Simulation summary

At the SevenNet-l3i5 (machine-learned potential) level, C2NbSc (R-3m, No. 166) shows a lowest ω_opt(Γ) (< 0 if imaginary) of 165.7 cm^-1.

According to MACE-MPA-0 (machine-learned potential), Ge2NiPd (Pmn2_1, No. 31) has a lowest ω_opt(Γ) (< 0 if imaginary) of 78.10 cm^-1.

According to PET-OMAD-S (machine-learned potential), O4VW (Cmmm, No. 65) has a lowest ω_opt(Γ) (< 0 if imaginary) of 141.3 cm^-1.

According to DFT-PBEsol, Pb6S5Se (C2/m, No. 12) has a lowest ω_opt(Γ) (< 0 if imaginary) of 38.37 cm^-1.

According to PET-OMat-S (machine-learned potential), CsFeMoP2 (I-4m2, No. 119) has a lowest ω_opt(Γ) (< 0 if imaginary) of 56.85 cm^-1.

At the PET-MAD-S 1.6+D3(BJ) (machine-learned potential) level, ordered In0.5Ga0.5S (P3m1, No. 156) shows a lowest ω_opt(Γ) (< 0 if imaginary) of 22.94 cm^-1.

At the DFT-PBEsol level, AuCuPdSn2 (P3m1, No. 156) shows a lowest ω_opt(Γ) (< 0 if imaginary) of 22.11 cm^-1.

At the PET-OMat-S (machine-learned potential) level, Al2Ni3Sb2 (Cm, No. 8) shows a lowest ω_opt(Γ) (< 0 if imaginary) of 102.2 cm^-1.

According to PET-OMAD-S (machine-learned potential), BiS2Sb3Te4 (Cm, No. 8) has a lowest ω_opt(Γ) (< 0 if imaginary) of 39.29 cm^-1.

At the SevenNet-l3i5 (machine-learned potential) level, BiAuO3 (Ama2) shows a lowest ω_opt(Γ) (< 0 if imaginary) of 46.71 cm^-1.

At the DFT-PBE level, Bi2LuPt2Sc (R3m, No. 160) shows a lowest ω_opt(Γ) (< 0 if imaginary) of 57.50 cm^-1.

According to PET-OMAD-S (machine-learned potential), Pb3S2Se (I4/mmm, No. 139) has a lowest ω_opt(Γ) (< 0 if imaginary) of 25.31 cm^-1.

At the PET-OMat-S (machine-learned potential) level, AlGa2In2P5 (Imm2, No. 44) shows a lowest ω_opt(Γ) (< 0 if imaginary) of 56.88 cm^-1.

At the PET-OMat-S (machine-learned potential) level, Be3S2Se2Zn (R3m, No. 160) shows a lowest ω_opt(Γ) (< 0 if imaginary) of 67.07 cm^-1.

At the PET-OMAD-S (machine-learned potential) level, ordered Hf0.5Zr0.5N (P4/mmm, No. 123) shows a lowest ω_opt(Γ) (< 0 if imaginary) of 172.0 cm^-1.

At the SevenNet-l3i5 (machine-learned potential) level, GaIn2SeTe2 (P3m1, No. 156) shows a lowest ω_opt(Γ) (< 0 if imaginary) of 51.72 cm^-1.

According to DFT-PBE, AgIrRu2 (Pmmm, No. 47) has a lowest ω_opt(Γ) (< 0 if imaginary) of 107.9 cm^-1.

According to DFT-PBE, WCrSi4 (Cmmm) has a lowest ω_opt(Γ) (< 0 if imaginary) of 179.9 cm^-1.

According to DFT-PBEsol, Al3Ni2Rh (C2/m, No. 12) has a lowest ω_opt(Γ) (< 0 if imaginary) of 82.50 cm^-1.

At the SevenNet-l3i5 (machine-learned potential) level, MgPb4SnS6 (P2/m) shows a lowest ω_opt(Γ) (< 0 if imaginary) of 28.23 cm^-1.

At the DFT-PBE level, NiRuSi4 (P4/mmm, No. 123) shows a lowest ω_opt(Γ) (< 0 if imaginary) of 123.5 cm^-1.

At the MACE-MPA-0 (machine-learned potential) level, BaZrGe2 (Pmn21) shows a lowest ω_opt(Γ) (< 0 if imaginary) of 65.32 cm^-1.

According to EAM (force field), CoFe3NiPd (Cm, No. 8) has a lowest ω_opt(Γ) (< 0 if imaginary) of 123.8 cm^-1.

At the DFT (LDA) level, GeBiSbTe4 (R3m) shows a lowest ω_opt(Γ) (< 0 if imaginary) of 42.06 cm^-1.